crystal & method & remark & result \\
\hline
Rh2Si/GaAs (001) stack & r2SCAN & - & interfacial energy per unit area (γ_int) 1.17 J/m2 \\
Ta2Ni (110) covered by TiSi2 (010) (Fddd) & r²SCAN+rVV10 & - & work of separation W_sep 5.18 J/m2; shortest nearest-neighbor distance across the interface 2.19 Å; work function difference (film minus the substrate) 0.59 eV \\
InAs (110) covered by LaRh2 (110) & r²SCAN+rVV10 & this method failed a lab check: work of separation & work of separation W_sep 2.17 J/m2 \\
R-3m GeSb2Te4(0001) on P4/nmm BiOF(001) & r²SCAN+rVV10 with HSE06 band edges & - & E_v(film) - E_v(substrate) 2.67 eV \\
TiTe on AlGaN2(0001) & r2SCAN & - & interfacial energy per unit area (γ_int) -1.01 J/m2 \\
Hf5Ge3 on 4H-SiC(0001) & r²SCAN with HSE06 band edges & this method failed its lab check & electron injection barrier 0.92 eV; hole injection barrier 2.21 eV \\
In0.8125Ga0.1875As0.3125P0.6875/InP heterostructure grown on InP(001) & HSE06 + spin-orbit coupling & - & E_c(second layer) - E_c(first layer) 0.114 eV; E_v(first layer) - E_v(second layer) 0.173 eV; calculated band gap E_g of the first layer 1.097 eV; calculated band gap E_g of the second layer 1.384 eV \\
ZrO2/crystalline Ta3AlC4 interface & r2SCAN & a learned potential made the glass & vacuum WF of the gate electrode with the dielectric removed 3.521 eV; unrelaxed W_sep 1.978 J/m2 \\
HfO2/crystalline ScZrN2 interface, with 4.5 interfacial O atoms per nm² & r²SCAN with HSE06 band edges & a learned potential made the glass; doubtful & hole injection barrier 3.47 eV \\
Cr3Si/InAlP2 (001) stack & r²SCAN with HSE06 band edges & this method failed a lab check: a barrier's change between two contacts on one III–V crystal; this method failed a lab check: a barrier's change between two nitrides or other such compounds on Si or Ge & electron injection barrier 1.06 eV; hole injection barrier 1.17 eV \\
Ga on GaN(000-1) & r2SCAN & - & interfacial energy per unit area (γ_int) 0.93 J/m2 \\
β-(Al0.75Ga0.25)2O3/β-Al0.5In0.25Ga1.25O3 heterostructure grown on β-Al0.5Ga1.5O3(010) & a dielectric-dependent hybrid + spin-orbit coupling & - & E_c(second layer) - E_c(first layer) -1.310 eV; calculated band gap E_g of the first layer 6.785 eV; calculated band gap E_g of the second layer 5.213 eV \\